Q: What does r2SCAN meta-GGA give for orthorhombic vanadia (space group Pmmn) (remark: doubtful: it includes the strain energy of another functional's geometry)?
A: The formation energy is -2.5 eV per atom.
Experimentally, it has a formation enthalpy of -373 kcal/mol (298 K).

Q: What does GGA-PBEsol give for TiPdSi2 (space group P21/m)?
A: The formation energy is -0.6 eV per atom.

Q: What does revPBE give for In₅GaPSbAs₄ (space group Cm) (remark: doubtful: it includes the strain energy of another functional's geometry)?
A: The formation energy is -0.2 eV per atom.

Task: estimate the PBE+D3(BJ) result for ordered Mg₀.₂₅Zn₀.₇₅S (space group Pmn2₁) (remark: doubtful: it includes the strain energy of another functional's geometry).
Answer: formation energy -1.0 eV per atom